Computed values

Ba24RhSb5I30 (C2/m, no. 12) was studied in HSEsol, where its net moment equals 0.00 μB per atom.

Within r²SCAN, VZn2Al (P4/mmm) is found to have a net moment of 0.00 μB per atom.

CsSc3Te4 (P-3m1, no. 164) was studied in GGA-PBEsol, where its shear modulus equals 24 GPa and its Young's modulus equals 60 GPa.

Li12Nb4O15(O2) (Cm, no. 8) was studied in HSE06, where its theoretical least direct gap equals 5.25 eV, its theoretical band gap with spin-orbit coupling equals 5.20 eV, its density equals 3.94 g/cm³ and its energy above competing phases equals 45 meV/atom.

NaLiBiSbSe4 (P2/m, no. 10) was studied in r2SCAN+rVV10, where its bulk modulus equals 42 GPa.

TiCoGe2 (Pbam) was studied in r²SCAN, where its energy of formation equals -0.40 eV per atom.

KNi4Sc16Ge4Te16 (P-6m2) was studied in r2SCAN+rVV10, where its volume equals 26.4 Å³ per atom.

Li4Ba3Si2N6 (C2/m, no. 12) was studied in r²SCAN, where its electronic permittivity by r2SCAN equals 5.41.

SrB2O4 (Pbcn, no. 60) was studied in GGA-PBEsol, where its density equals 3.37 g/cm³ and its energy above competing phases equals 43 meV/atom.

RbCa2Au4 (Immm, no. 71) was studied in r²SCAN, where its density equals 8.52 g/cm³, its cohesive energy equals 3.28 eV/atom and its states at Fermi level equals 0.29 per eV per atom.

A H_i center in Ni7Pt5 (P2, no. 3) was studied in r²SCAN, where its binding energy of one added H atom equals -0.33 eV, its volume that one added H atom takes up equals 2.0 Å³, its change of the cell's net moment with one H atom added equals -0.67 μB and its net moment lost on adding one H atom equals 0.67 μB.

Be6PbGe5P12 (P1, no. 1) was studied in r²SCAN, where its net moment equals 0.00 μB per atom.

Within r²SCAN, CaC2O4 (Pmna, no. 53) is found to have a shear modulus of 12 GPa and a Young's modulus of 34 GPa.

BaLa4Cu4Au (Cmcm, no. 63) was studied in GGA-PBEsol, where its net moment equals 0.00 μB per atom.

Y2Mg3Ge3O12 (I4_1/acd, no. 142) was studied in r²SCAN, where its net moment equals 0.00 μB per atom.

Within r2SCAN+rVV10, Ca2BiI (C2/c) is found to have a theoretical band gap of 1.25 eV.

Rb3Ni2Se4 (C2, no. 5) was studied in r²SCAN (remark: the magnetic order is undecided), where its net moment equals 0.11 μB per atom.

InAl2P3 (Cc) was studied in DD-RSH-CAM with spin-orbit coupling, where its theoretical excess of the least direct gap over the band gap by DD-RSH-CAM equals 0.21 eV.

Fe8CuGa (P4/mmm, no. 123) was studied in r²SCAN, where its largest atomic moment equals 3.00 μB, its magnetisation equals 2.06 T, its size of the spin polarisation at Fermi level equals 61 % and its lead of parallel spins over the best other order equals 8 meV per magnetic atom.

Interstitial Cu in In4Sn3O12 (P-1) was studied in r2SCAN, against HSE06's band edges, where its defect's deepest level, from the nearer band edge equals 1.27 eV.

YNb3O9 (P21) was studied in r²SCAN, where its hole self-trapping energy equals 0.71 eV and its depth of the self-trapped hole's level equals 2.05 eV.

a (0 0 1)-oriented SrAs surface (Immm, no. 71) was studied in r²SCAN, where its surface energy equals 0.60 J/m².

MgTaIrZn (F-43m, no. 216) was studied in r²SCAN, where its volume equals 15.5 Å³ per atom.

Within HSE06, wolframite InTaO4 is found to have a theoretical band gap of 5.32 eV.